- Zn<sub>3</sub>Te<sub>2</sub>Se (Cc, no. 9): r2SCAN+rVV10 and r2SCAN α<sub>e</sub> 0.274, polaron binding energy E<sub>pol</sub> (electron) 7.5 meV, polaronic electron mass 0.12 m₀, Fröhlich coupling constant α for holes 0.542, hole polaron stabilization energy 15 meV, effective longitudinal optical phonon frequency 27 meV
- ZrSnSi<sub>2</sub>O<sub>7</sub> (C2, no. 5): r²SCAN α<sub>e</sub> 5.00, polaron binding energy E<sub>pol</sub> (electron) 262 meV, Fröhlich coupling constant α for holes 6.88, effective longitudinal optical phonon frequency 48 meV
- paraelectric hexagonal YGaO<sub>3</sub>: r²SCAN α<sub>e</sub> 1.84, polaron binding energy E<sub>pol</sub> (electron) 120 meV, polaronic electron mass 0.53 m₀, Fröhlich coupling constant α for holes 3.40, hole polaron stabilization energy 229 meV, hole polaron effective mass 2.8 m₀
- KF·2H<sub>2</sub>O (Pmc2<sub>1</sub>, no. 26): r2SCAN+rVV10 and r2SCAN α<sub>e</sub> 3.82, polaron binding energy E<sub>pol</sub> (electron) 193 meV, polaronic electron mass 1.3 m₀, Fröhlich coupling constant α for holes 12.8, effective longitudinal optical phonon frequency 48 meV